Relaxed structures from a DFT study of these cases:
- an N vacancy with added H near the interface of Al2O3 on GaN(0001)
- an N vacancy near the interface of Al2O3 on GaN(0001)

They can include metastable forms and reference structures, such as a clean host or a free molecule. Learned potentials proposed many of the starting structures, and made any amorphous part.

A periodic cell (Al52Ga75H5N74O79, charge +2), relaxed in r2SCAN:
285
Lattice="11.4785 0 0 -0.4415 11.47 0 -0.3313 -0.3754 23.6772" pbc="T T T"
N 2.533 4.01 0.035
N 0.796 10.1 0.017
N 10.908 4.8 0.069
N 6.998 8.514 0.133
N 6.556 0.169 0.211
N 0.332 1.708 0.168
N 4.803 6.269 0.183
N 1.703 7.068 0.227
N 3.919 9.366 0.174
N 9.163 10.918 0.221
N 8.687 2.537 0.291
N 10.053 7.814 0.258
Ga 5.192 1.498 0.673
Ga 2.16 2.206 0.688
Ga 4.307 4.482 0.743
Ga 2.558 10.642 0.728
Ga 10.498 3.031 0.768
Ga 7.344 3.882 0.794
Ga 1.217 5.255 0.764
Ga 9.556 6.016 0.844
Ga 6.599 6.735 0.85
Ga 3.501 7.579 0.818
Ga 0.359 8.366 0.821
Ga 5.685 9.817 0.813
Ga 10.97 11.355 0.78
Ga 8.298 0.717 0.869
Ga 8.713 9.102 0.855
N 5.198 1.47 2.654
N 2.116 2.223 2.657
N 10.505 2.997 2.714
N 7.39 3.772 2.746
N 4.308 4.51 2.703
N 1.225 5.283 2.71
N 3.442 7.583 2.75
N 5.658 9.877 2.748
N 2.55 10.646 2.691
N 10.957 11.397 2.722
N 8.295 0.708 2.785
N 9.616 6.04 2.775
N 6.535 6.818 2.782
N 0.359 8.354 2.752
N 8.734 9.118 2.782
Ga 3.438 0.959 3.337
Ga 6.511 0.206 3.375
Ga 0.358 1.717 3.354
Ga 8.735 2.503 3.385
Ga 5.626 3.237 3.362
Ga 2.545 3.999 3.351
Ga 10.953 4.767 3.394
Ga 7.848 5.538 3.421
Ga 4.756 6.293 3.374
Ga 1.674 7.065 3.386
Ga 10.068 7.841 3.396
Ga 6.97 8.611 3.419
Ga 3.875 9.381 3.369
Ga 0.804 10.139 3.392
Ga 9.191 10.905 3.404
N 6.516 0.212 5.323
N 3.428 0.965 5.3
N 0.349 1.72 5.312
N 8.741 2.497 5.335
N 5.637 3.251 5.312
N 2.539 4.014 5.31
N 10.946 4.779 5.34
N 7.852 5.552 5.35
N 4.756 6.32 5.321
N 1.663 7.073 5.335
N 10.065 7.844 5.342
N 3.868 9.389 5.322
N 0.787 10.138 5.338
N 9.188 10.911 5.349
N 6.969 8.628 5.358
Ga 4.31 4.53 5.935
Ga -0.085 -0.056 5.997
Ga 8.288 0.708 5.971
Ga 5.184 1.473 5.966
Ga 2.105 2.23 5.968
Ga 10.513 2.992 5.979
Ga 7.404 3.765 5.962
Ga 1.228 5.293 5.987
Ga 9.62 6.06 5.976
Ga 6.526 6.835 5.961
Ga 3.429 7.603 5.956
Ga 0.348 8.358 5.99
Ga 8.749 9.127 5.988
Ga 5.63 9.904 5.975
Ga 2.544 10.66 5.978
N 8.286 0.704 7.928
N 5.172 1.483 7.921
N 2.095 2.234 7.934
N 10.518 2.99 7.938
N 7.407 3.773 7.907
N 4.311 4.549 7.878
N 9.61 6.062 7.92
N 6.535 6.856 7.901
N 3.424 7.621 7.908
N 0.346 8.361 7.948
N 8.762 9.133 7.936
N 5.623 9.924 7.929
N 2.526 10.668 7.936
N -0.079 -0.06 7.958
N 1.219 5.3 7.958
Ga 8.737 2.493 8.534
Ga 5.631 3.274 8.512
Ga 2.569 4.014 8.535
Ga 7.84 5.566 8.545
Ga 4.763 6.343 8.488
Ga 6.974 8.656 8.519
Ga 6.512 0.24 8.58
Ga 3.413 0.967 8.589
Ga 0.344 1.707 8.62
Ga 10.905 4.788 8.573
Ga 1.674 7.1 8.572
Ga 10.065 7.83 8.587
Ga 3.853 9.408 8.563
Ga 0.786 10.129 8.635
Ga 9.19 10.922 8.592
N 4.773 6.368 10.412
N 8.74 2.505 10.468
N 5.625 3.297 10.452
N 2.598 4.013 10.499
N 10.878 4.793 10.55
N 7.809 5.572 10.501
N 10.065 7.805 10.54
N 6.984 8.709 10.451
N 3.836 9.438 10.523
N 6.486 0.295 10.56
N 3.383 0.978 10.566
N 0.334 1.682 10.621
N 1.69 7.085 10.556
N 0.793 10.086 10.625
N 9.203 10.942 10.552
Ga 7.401 3.768 11.041
Ga 1.226 5.268 10.978
Ga 5.128 1.571 11.142
Ga 10.472 2.983 11.13
Ga 4.366 4.612 11.065
Ga 6.513 6.903 11.055
Ga 3.48 7.629 11.091
Ga 8.766 9.154 11.093
Ga 5.633 9.949 11.076
Ga 8.291 0.741 11.189
Ga 2.085 2.27 11.185
Ga -0.089 -0.132 11.328
Ga 9.529 6.063 11.253
Ga 0.331 8.29 11.251
Ga 2.523 10.681 11.261
H 8.389 0.825 12.741
O 1.204 5.065 12.81
O 6.598 7.394 12.821
O 7.33 3.372 12.867
O 4.754 4.825 12.922
O 3.859 7.527 12.895
O 9.061 9.028 12.925
O 5.361 9.966 12.909
O 4.703 2.08 12.957
O 1.844 2.439 13.099
O 10.434 2.999 13.056
O 9.008 6.163 13.084
O 0.239 7.958 13.168
O -0.289 10.846 13.161
O 2.565 11.042 13.213
Al 5.667 3.431 13.727
Al 8.158 7.699 13.654
Al 0.546 3.643 13.767
Al 5.325 8.312 13.812
Al 8.768 2.803 13.852
Al 3.96 6.086 13.928
Al 0.838 6.438 13.873
Al 4.175 10.733 13.964
Al 3.286 2.203 14.116
Al 10.528 9.27 14.076
Al 1.442 -0.138 14.39
O -0.344 5.348 14.667
Al 9.34 5.717 14.847
O 2.38 6.253 14.787
O 8.623 1.331 14.927
O 6.944 8.592 14.863
O 5.28 0.525 15.011
O 4.106 3.548 14.984
O 5.085 6.811 15.039
O 4.238 9.325 14.999
O 8.997 3.974 15.111
O 9.626 7.635 15.052
O 6.623 2.93 15.186
O 0.71 9.808 15.292
O 9.384 10.209 15.291
O 0.206 0.934 15.367
O 2.728 1.033 15.426
O 1.1 3.487 15.476
Al 6.886 1.144 15.593
O 7.52 5.889 15.58
Al 10.015 0.433 15.657
Al 7.893 9.59 16.003
Al 6.496 7.252 16.108
Al 7.471 4.178 16.195
Al -0.077 4.743 16.381
Al 4.346 0.868 16.594
Al 1.014 2.015 16.561
Al 2.327 6.416 16.556
O 7.074 11.035 16.567
Al 4.264 3.915 16.696
Al 4.013 9.076 16.686
O 9.769 5.728 16.817
Al 9.653 7.526 16.929
O 2.477 8.166 16.868
Al 0.991 9.224 16.915
O 0.739 6.103 17.053
O 7.97 8.161 17.065
O 6.024 1.43 17.206
O 5.887 4.47 17.233
O 5.306 8 17.339
O 9.92 0.812 17.371
O 3.715 2.391 17.446
O -0.276 3.239 17.424
O 3.276 5.21 17.428
O 10.825 8.792 17.393
O 3.897 10.711 17.428
O 8.469 3.733 17.681
Al 9.604 2.448 17.912
Al 7.022 0.366 18.099
O 1.266 1.462 18.288
Al 9.18 5.3 18.5
O 1.592 9.897 18.507
O 9.731 7.118 18.917
O 8.183 1.289 19.033
Al 5.909 4.642 18.988
Al 5.087 7.638 19.06
Al 10.272 9.165 19.072
O 8.639 10.033 19.099
Al 3.498 2.377 19.244
O 5.85 10.706 19.231
Al 1.499 -0.018 19.272
Al 9.821 0.304 19.256
Al 0.326 3.261 19.33
O 10.784 4.844 19.341
Al 4.033 10.595 19.34
O -0.617 10.864 19.345
O 2.183 3.663 19.38
O 7.547 5.234 19.438
Al 2.955 5.313 19.358
O 4.707 5.958 19.406
O 3.745 8.758 19.402
O 1.743 6.615 19.475
O 3.397 0.589 19.563
O 10.28 2.222 19.586
Al 1.938 8.414 19.642
O 5.023 3.28 19.735
Al -0.13 6.557 19.699
Al 7.119 9.628 19.801
O 6.537 8.017 19.921
O 0.127 8.401 20.014
Al 8.558 2.087 20.68
O 1.583 -0.256 21.155
O 9.364 0.507 21.17
Al 7.693 5.14 21.196
O 0.542 3.51 21.28
O 3.143 5.102 21.302
O 3.968 10.602 21.303
O 6.965 2.181 21.376
O 3.458 2.281 21.422
O 8.981 3.897 21.374
O 10.812 6.255 21.468
O 2.03 8.665 21.455
Al 5.456 2.997 21.613
O 5.992 4.837 21.644
O 7.307 9.686 21.568
Al 3.185 0.449 21.676
O 8.051 6.799 21.745
O 4.849 7.635 21.726
O 10.039 9.207 21.683
Al 0.468 9.597 21.745
Al 2.26 3.629 21.813
Al 10.629 4.479 21.841
Al 6.663 8.021 21.869
Al 4.556 5.887 21.998
Al 3.665 8.987 21.998
Al 9.683 7.463 22.101
Al 8.802 10.486 22.063
H -0.024 1.317 22.823
H 6.278 -0.231 22.868
H 1.376 6.734 22.883
H 8.152 2.136 22.966
N 3.12 0.542 23.634
N 5.313 2.907 23.636

A periodic cell (Al52Ga75H5N74O79, charge +1, net moment 1 μB), relaxed in r2SCAN:
285
Lattice="11.4785 0 0 -0.4415 11.47 0 -0.3313 -0.3754 23.6772" pbc="T T T"
N 2.529 4.004 0.045
N 0.8 10.117 0.021
N 10.968 4.801 0.099
N 6.993 8.462 0.145
N 6.555 0.152 0.214
N 0.309 1.716 0.18
N 4.742 6.272 0.16
N 1.694 7.08 0.246
N 3.917 9.37 0.182
N 9.146 10.934 0.228
N 8.646 2.601 0.316
N 10.088 7.867 0.269
Ga 5.178 1.483 0.643
Ga 2.146 2.206 0.687
Ga 4.31 4.476 0.72
Ga 2.556 10.645 0.73
Ga 10.475 3.059 0.78
Ga 7.271 4.003 0.804
Ga 1.237 5.26 0.786
Ga 9.552 6.036 0.811
Ga 6.605 6.593 0.836
Ga 3.494 7.58 0.818
Ga 0.366 8.387 0.834
Ga 5.698 9.786 0.814
Ga 10.959 11.36 0.781
Ga 8.286 0.758 0.863
Ga 8.702 9.094 0.856
N 5.199 1.473 2.64
N 2.117 2.223 2.661
N 10.509 3.003 2.73
N 4.316 4.505 2.693
N 1.241 5.288 2.731
N 2.555 10.65 2.697
N 10.958 11.401 2.728
N 8.297 0.715 2.785
N 7.398 3.772 2.774
N 9.64 6.053 2.787
N 6.541 6.819 2.789
N 3.448 7.584 2.757
N 0.371 8.364 2.769
N 8.737 9.121 2.788
N 5.662 9.877 2.752
Ga 3.445 0.964 3.33
Ga 2.557 3.999 3.349
Ga 6.513 0.209 3.362
Ga 0.358 1.723 3.353
Ga 8.735 2.51 3.386
Ga 5.637 3.239 3.355
Ga 10.958 4.78 3.394
Ga 7.865 5.545 3.414
Ga 4.769 6.291 3.364
Ga 1.682 7.07 3.392
Ga 10.076 7.842 3.394
Ga 6.972 8.603 3.41
Ga 3.881 9.381 3.366
Ga 0.808 10.147 3.396
Ga 9.188 10.908 3.397
N 6.519 0.215 5.32
N 3.433 0.967 5.3
N 0.354 1.721 5.318
N 8.748 2.497 5.345
N 5.639 3.25 5.315
N 2.546 4.014 5.316
N 4.76 6.319 5.322
N 1.669 7.077 5.346
N 3.873 9.391 5.325
N 0.792 10.143 5.346
N 10.954 4.78 5.351
N 7.86 5.556 5.357
N 10.071 7.851 5.351
N 6.974 8.63 5.36
N 9.191 10.915 5.35
Ga 4.316 4.531 5.933
Ga -0.083 -0.053 5.995
Ga 8.291 0.71 5.967
Ga 5.189 1.475 5.962
Ga 2.11 2.231 5.966
Ga 10.518 2.994 5.978
Ga 7.41 3.768 5.954
Ga 1.234 5.293 5.986
Ga 9.627 6.064 5.972
Ga 6.532 6.835 5.954
Ga 3.437 7.603 5.954
Ga 0.353 8.362 5.99
Ga 8.752 9.129 5.984
Ga 5.636 9.906 5.968
Ga 2.55 10.662 5.976
N 8.289 0.705 7.93
N 5.175 1.484 7.923
N 2.099 2.234 7.937
N 10.522 2.991 7.943
N 7.41 3.774 7.908
N 4.316 4.55 7.882
N 9.615 6.064 7.923
N 6.539 6.858 7.902
N 3.429 7.623 7.912
N 8.766 9.135 7.939
N 5.627 9.926 7.928
N 2.53 10.669 7.938
N -0.076 -0.059 7.961
N 1.224 5.3 7.964
N 0.351 8.363 7.953
Ga 8.739 2.494 8.531
Ga 5.635 3.275 8.509
Ga 2.573 4.014 8.534
Ga 7.844 5.567 8.54
Ga 4.768 6.343 8.486
Ga 6.978 8.657 8.515
Ga 6.515 0.241 8.577
Ga 3.417 0.968 8.589
Ga 0.348 1.709 8.62
Ga 10.909 4.789 8.571
Ga 1.679 7.101 8.57
Ga 10.068 7.832 8.585
Ga 3.858 9.41 8.56
Ga 0.79 10.13 8.633
Ga 9.193 10.923 8.59
N 4.777 6.367 10.413
N 8.741 2.505 10.468
N 5.627 3.296 10.453
N 2.601 4.012 10.501
N 10.879 4.792 10.55
N 7.811 5.571 10.501
N 10.068 7.804 10.541
N 6.986 8.71 10.451
N 3.84 9.439 10.523
N 6.488 0.296 10.56
N 3.385 0.977 10.569
N 0.338 1.683 10.623
N 1.694 7.084 10.559
N 0.797 10.085 10.626
N 9.206 10.943 10.551
Ga 7.402 3.767 11.042
Ga 1.227 5.266 10.975
Ga 5.13 1.571 11.145
Ga 10.473 2.982 11.13
Ga 4.369 4.611 11.065
Ga 6.517 6.905 11.053
Ga 3.484 7.63 11.088
Ga 8.769 9.154 11.09
Ga 5.636 9.951 11.076
Ga 8.293 0.741 11.187
Ga 2.088 2.27 11.189
Ga -0.086 -0.132 11.325
Ga 9.53 6.062 11.253
Ga 0.334 8.289 11.251
Ga 2.526 10.68 11.262
H 8.391 0.822 12.739
O 1.194 5.057 12.805
O 6.604 7.397 12.819
O 7.326 3.368 12.869
O 4.753 4.821 12.926
O 3.87 7.532 12.891
O 9.066 9.027 12.923
O 5.366 9.974 12.909
O 4.703 2.078 12.962
O 1.847 2.437 13.101
O 10.429 2.993 13.056
O 9.005 6.157 13.085
O 0.239 7.951 13.168
O -0.286 10.844 13.155
O 2.569 11.039 13.217
Al 5.665 3.427 13.736
Al 8.165 7.699 13.654
Al 0.542 3.637 13.768
Al 5.332 8.317 13.812
Al 8.763 2.8 13.855
Al 3.967 6.091 13.921
Al 0.832 6.428 13.872
Al 4.179 10.737 13.971
Al 3.287 2.201 14.127
Al 10.534 9.271 14.076
Al 1.441 -0.137 14.389
O -0.35 5.334 14.66
O 2.385 6.246 14.767
O 8.618 1.324 14.922
Al 9.334 5.71 14.852
O 6.948 8.592 14.861
O 5.276 0.529 15.022
O 4.113 3.539 14.998
O 5.089 6.814 15.034
O 9.62 7.63 15.047
O 4.25 9.326 14.998
O 8.989 3.968 15.114
O 6.625 2.926 15.192
O 0.202 0.938 15.347
O 0.702 9.804 15.282
O 9.383 10.209 15.286
O 2.725 1.034 15.431
O 1.103 3.483 15.473
Al 6.884 1.14 15.603
O 7.51 5.879 15.593
Al 10.015 0.434 15.65
Al 7.894 9.59 16.005
Al 6.497 7.252 16.111
Al 7.464 4.17 16.21
Al -0.073 4.741 16.381
Al 2.337 6.416 16.535
Al 4.347 0.87 16.622
Al 1.019 2.005 16.556
O 7.076 11.033 16.571
Al 4.264 3.904 16.718
Al 4.019 9.072 16.686
O 9.767 5.728 16.809
O 2.484 8.163 16.834
Al 9.652 7.523 16.927
Al 0.99 9.205 16.902
O 0.741 6.121 17.011
O 7.969 8.158 17.058
O 6.035 1.427 17.215
O 5.889 4.444 17.267
O 5.307 7.989 17.34
O 9.922 0.816 17.36
O -0.268 3.238 17.424
O 3.284 5.222 17.412
O 10.821 8.789 17.378
O 3.911 10.701 17.424
O 3.727 2.388 17.481
O 8.476 3.733 17.683
Al 9.614 2.449 17.911
Al 7.033 0.366 18.111
O 1.29 1.409 18.236
Al 9.168 5.309 18.495
O 1.588 9.865 18.489
O 9.721 7.134 18.905
O 8.202 1.291 19.032
Al 5.903 4.623 19.029
Al 5.083 7.628 19.065
Al 10.265 9.16 19.063
O 8.629 10.031 19.091
Al 1.504 -0.044 19.242
Al 9.823 0.295 19.249
O 5.853 10.708 19.24
Al 3.444 2.359 19.297
Al 0.306 3.325 19.345
O 2.14 3.683 19.305
O 10.774 4.878 19.303
Al 2.936 5.31 19.348
Al 4.038 10.583 19.345
O -0.619 10.856 19.304
O 7.551 5.228 19.449
O 4.697 5.947 19.407
O 3.739 8.749 19.39
O 3.391 0.548 19.529
O 1.728 6.617 19.458
O 10.294 2.237 19.584
Al 1.933 8.411 19.645
Al -0.145 6.571 19.709
O 5.004 3.261 19.799
Al 7.117 9.623 19.811
O 6.531 8.016 19.919
O 0.119 8.402 20.011
Al 8.62 2.106 20.681
O 1.559 -0.291 21.127
O 9.39 0.504 21.16
Al 7.727 5.167 21.213
O 3.246 2.234 21.324
O 0.524 3.565 21.263
O 3.13 5.08 21.279
O 3.947 10.597 21.303
O 7.029 2.208 21.366
O 9.016 3.92 21.376
O 10.807 6.27 21.471
O 2.024 8.648 21.458
Al 5.546 3.031 21.631
O 6.011 4.867 21.636
O 7.303 9.688 21.575
Al 3.134 0.434 21.668
O 8.066 6.837 21.722
O 4.839 7.638 21.714
O 10.039 9.224 21.677
Al 2.225 3.63 21.836
Al 0.459 9.588 21.752
Al 10.636 4.508 21.904
Al 6.659 8.018 21.889
Al 4.532 5.889 21.99
Al 3.656 8.984 22.011
Al 9.689 7.484 22.123
Al 8.799 10.494 22.072
H -0.05 1.325 22.835
H 6.281 -0.253 22.871
H 1.366 6.741 22.903
H 8.123 2.208 22.988
N 3.096 0.535 23.624
N 5.261 2.862 23.57

A periodic cell (Al52Ga75H5N74O79, charge +2), relaxed in r2SCAN:
285
Lattice="11.4785 0 0 -0.4415 11.47 0 -0.3313 -0.3754 23.6772" pbc="T T T"
N 0.788 10.095 0.037
N 8.713 2.527 0.116
N 2.518 4.02 0.083
N 10.9 4.816 0.121
N 6.548 0.175 0.223
N 0.328 1.708 0.189
N 4.795 6.267 0.194
N 1.693 7.07 0.245
N 6.981 8.524 0.166
N 3.914 9.371 0.185
N 10.026 7.825 0.307
N 9.15 10.915 0.289
Ga 5.171 1.494 0.677
Ga 2.158 2.203 0.717
Ga 10.485 3.03 0.8
Ga 7.364 3.847 0.754
Ga 4.311 4.477 0.76
Ga 1.211 5.262 0.811
Ga 3.493 7.583 0.833
Ga 0.347 8.363 0.847
Ga 5.671 9.825 0.844
Ga 2.55 10.636 0.751
Ga 10.97 11.351 0.81
Ga 8.293 0.754 0.867
Ga 9.535 6.021 0.882
Ga 6.588 6.738 0.867
Ga 8.689 9.104 0.913
N 5.193 1.461 2.651
N 2.114 2.213 2.673
N 10.502 2.987 2.728
N 7.397 3.752 2.708
N 4.311 4.496 2.707
N 1.223 5.275 2.74
N 2.546 10.633 2.705
N 10.957 11.388 2.741
N 8.29 0.714 2.777
N 9.611 6.029 2.8
N 6.532 6.803 2.79
N 3.44 7.571 2.758
N 0.354 8.341 2.77
N 8.726 9.108 2.82
N 5.654 9.867 2.766
Ga 3.436 0.946 3.348
Ga 6.509 0.2 3.379
Ga 0.359 1.706 3.375
Ga 8.733 2.495 3.399
Ga 5.633 3.224 3.359
Ga 2.548 3.986 3.369
Ga 10.95 4.758 3.418
Ga 7.842 5.516 3.426
Ga 4.753 6.28 3.386
Ga 1.673 7.056 3.407
Ga 10.065 7.829 3.423
Ga 6.962 8.595 3.442
Ga 3.871 9.368 3.386
Ga 0.801 10.125 3.412
Ga 9.185 10.903 3.415
N 6.52 0.192 5.318
N 3.429 0.944 5.299
N 0.351 1.702 5.32
N 8.744 2.48 5.337
N 5.645 3.232 5.302
N 2.543 3.992 5.317
N 7.851 5.525 5.349
N 4.758 6.296 5.324
N 1.666 7.05 5.345
N 3.87 9.365 5.326
N 0.788 10.115 5.347
N 10.947 4.756 5.355
N 10.066 7.819 5.356
N 6.97 8.6 5.367
N 9.188 10.893 5.351
Ga 4.315 4.505 5.943
Ga -0.083 -0.076 6.004
Ga 8.29 0.688 5.977
Ga 5.188 1.453 5.962
Ga 2.109 2.208 5.98
Ga 10.515 2.969 5.997
Ga 7.408 3.741 5.976
Ga 1.232 5.268 6.002
Ga 9.619 6.034 5.99
Ga 6.528 6.807 5.973
Ga 3.433 7.577 5.965
Ga 0.351 8.332 6.002
Ga 8.75 9.105 5.995
Ga 5.634 9.882 5.976
Ga 2.548 10.638 5.983
N 8.296 0.674 7.92
N 5.178 1.454 7.901
N 2.101 2.204 7.934
N 10.524 2.956 7.948
N 7.416 3.742 7.913
N 4.316 4.515 7.877
N 9.613 6.028 7.928
N 6.542 6.82 7.906
N 3.429 7.581 7.905
N 0.353 8.32 7.947
N 8.77 9.099 7.935
N 5.634 9.889 7.915
N 2.537 10.635 7.926
N -0.071 -0.09 7.953
N 1.224 5.265 7.964
Ga 8.741 2.456 8.548
Ga 5.636 3.237 8.513
Ga 2.575 3.979 8.548
Ga 4.768 6.306 8.495
Ga 6.981 8.623 8.522
Ga 3.865 9.37 8.549
Ga 6.516 0.209 8.565
Ga 3.425 0.936 8.589
Ga 0.356 1.673 8.633
Ga 10.911 4.754 8.584
Ga 7.846 5.533 8.562
Ga 1.682 7.063 8.58
Ga 10.071 7.796 8.592
Ga 0.795 10.091 8.62
Ga 9.198 10.889 8.587
N 5.634 3.256 10.435
N 4.78 6.324 10.414
N 6.495 0.251 10.511
N 3.401 0.93 10.542
N 8.745 2.457 10.481
N 2.604 3.974 10.506
N 7.819 5.537 10.518
N 10.075 7.761 10.541
N 6.995 8.666 10.451
N 3.856 9.381 10.489
N 9.221 10.896 10.533
N 0.353 1.64 10.627
N 10.883 4.749 10.555
N 1.702 7.035 10.56
N 0.806 10.029 10.583
Ga 7.396 3.724 11.043
Ga 1.233 5.221 10.993
Ga 10.482 2.932 11.127
Ga 4.379 4.561 11.064
Ga 6.512 6.868 11.061
Ga 3.491 7.59 11.088
Ga 8.778 9.117 11.085
Ga 5.64 9.922 11.055
Ga 8.285 0.678 11.181
Ga 5.151 1.52 11.164
Ga 2.127 2.217 11.208
Ga 0.346 8.246 11.242
Ga 2.542 10.62 11.211
Ga 9.541 6.025 11.259
Ga -0.507 11.281 11.299
H 8.327 0.649 12.718
O 1.137 5.036 12.828
O 6.576 7.369 12.83
O 4.8 1.918 12.941
O 7.321 3.369 12.868
O 4.776 4.777 12.909
O 3.871 7.499 12.895
O 9.073 8.972 12.918
O 5.355 9.977 12.875
O 1.817 2.452 13.059
O 10.403 3.006 13.066
O 9.037 6.14 13.12
O -0.244 10.726 13.101
O 2.567 10.857 13.105
O 0.238 7.875 13.159
Al 8.138 7.672 13.633
Al 5.601 3.304 13.708
Al 8.743 2.887 13.848
Al 0.503 3.608 13.772
Al 5.294 8.362 13.793
Al 4.021 6.055 13.917
Al 0.858 6.395 13.907
Al 4.189 10.869 13.912
Al 10.576 9.207 14.046
Al 1.134 11.162 14.302
Al 2.808 2.41 14.535
O 8.66 1.342 14.774
O -0.28 5.248 14.79
O 2.421 6.207 14.778
O 6.968 8.604 14.846
Al 9.355 5.737 14.879
O 5.517 0.45 15.011
O 4.078 3.606 14.964
O 4.249 9.403 14.966
O 8.982 4.012 15.147
O 5.078 6.84 15.071
O 9.674 7.628 15.086
O 0.398 0.803 15.185
O 6.623 2.962 15.204
O 0.738 9.66 15.242
O 9.456 10.231 15.215
O 3.003 0.778 15.266
Al 10.132 0.484 15.381
O 1.315 3.179 15.389
Al 7.009 1.174 15.564
O 7.546 5.939 15.646
Al 7.971 9.618 15.917
Al 6.506 7.307 16.11
Al 7.464 4.209 16.217
Al 4.488 0.831 16.483
Al 2.414 6.484 16.523
O 7.265 11.074 16.533
Al 0.6 1.95 16.639
Al -0.125 4.997 16.571
Al 4.07 9.142 16.65
Al 4.305 3.963 16.668
O 10.314 1.337 16.92
O 9.768 5.816 16.905
O 2.572 8.212 16.878
Al 1.002 9.164 16.894
O 0.769 6.39 16.988
Al 9.654 7.615 16.967
O 7.996 8.266 17.075
O 6.144 1.419 17.202
O 3.821 2.377 17.28
O 5.893 4.517 17.263
O 3.24 5.208 17.434
O 5.34 8.056 17.354
O 10.802 8.896 17.433
O -0.09 3.505 17.522
O 3.974 10.742 17.46
O 8.494 3.805 17.725
Al 7.148 0.319 18.031
Al 9.553 2.455 18.018
O 1.511 1.424 18.165
O 1.569 9.883 18.502
Al 9.104 5.372 18.558
O 8.409 1.221 18.819
Al 3.183 2.281 18.904
Al 5.841 4.647 19.022
O 9.696 7.209 18.971
Al 5.081 7.681 19.063
Al 10.266 9.305 19.097
Al 1.516 -0.02 19.249
Al 4.072 10.648 19.346
O 5.905 10.803 19.268
O -0.646 11.028 19.323
Al 0.276 3.469 19.397
O 2.118 3.686 19.368
Al 2.928 5.325 19.373
O 4.667 6.004 19.415
O 3.753 8.806 19.445
O 8.668 10.137 19.351
O 10.511 2.204 19.542
O 10.669 4.951 19.462
O 7.492 5.26 19.491
O 1.682 6.636 19.513
O 3.391 0.615 19.614
Al 9.83 0.496 19.67
O 4.888 3.281 19.702
Al 1.94 8.447 19.658
Al -0.2 6.67 19.791
Al 7.107 9.672 19.869
O 6.515 8.068 19.957
O 0.103 8.507 20.074
H 6.826 1.823 20.313
O 1.57 -0.262 21.156
O 6.764 2.083 21.248
Al 7.625 5.194 21.239
O 0.515 3.65 21.326
O 3.131 5.095 21.316
O 3.983 10.637 21.327
O 9.284 0.643 21.424
O 10.772 6.339 21.546
O 2.034 8.669 21.475
O 3.414 2.305 21.568
Al 5.166 3.039 21.566
O 8.887 3.932 21.573
O 5.928 4.806 21.625
O 7.242 9.74 21.644
Al 3.166 0.466 21.687
O 10.005 9.252 21.749
O 8.005 6.839 21.777
O 4.833 7.647 21.752
Al 0.47 9.596 21.773
Al 2.224 3.653 21.877
Al 10.596 4.569 21.92
Al 6.623 8.058 21.916
Al 8.445 2.173 21.951
Al 4.525 5.91 22.017
Al 3.662 9.015 22.009
Al 9.626 7.522 22.165
Al 8.757 10.475 22.157
H -0.011 1.309 22.845
H 6.244 -0.264 22.881
H 1.361 6.733 22.902
N 5.311 2.899 23.603
N 3.1 0.529 23.653
